{"compound": "MgO", "space_group": "Fm-3m", "system": "B on Mg's site next to B on Mg's site, charge -1, spin 1/2, about C2v symmetry, nucleus: Mg with 6 O at 1.91 to 2.14 Å, 4.4 Å from the atom with the most spin, mean of 2 alike", "method": "HSE06", "remark": "the isotropic part lacks core polarization", "isotropic HFCC of magnesium-25 [MHz]": -5.25, "²⁵Mg axial hyperfine parameter b (A∥ = a + 2b) [MHz]": -0.40}